Crystal & Symmetry & System & Theory & Remark & Substitution energy [eV] \\
\hline
Ag2O3 & Fdd2 & Bi substituting for Ag, 1 in 12 & LDA & doubtful: it includes the strain energy of another functional's geometry & -2.6 \\
tetragonal Zr$_{4}$PtGa & I422, no. 97 & substitutional Ta impurity at the Zr site, on 1 of 16 sublattice sites & HSE06 & doubtful: the cells may differ in a second way, such as a distortion that only some of them made, so their differences needn't come from the stated change & 0.6 \\